With r²SCAN, we obtain for substitutional La on the Si site (La_{Si}) in α-trisilicon tetranitride (6c site, 4-fold coordinated by nitrogen, average site–N distance 1.74 Å) (remark: the spin is unsure; this charge state isn't settled) a local moment on the La atom (charge +2, in its PAW sphere) of 0.01 μB.